First-principles data

At the PET-OMAD-S+D3(BJ) (machine-learned potential) level, defect chalcopyrite zinc thiogallate (ε_biax = +2% in the (001) plane, all other strains zero) shows a strain energy of 5.202 meV atom⁻¹ and a mean biaxial stress (tension positive) of 2.021 GPa.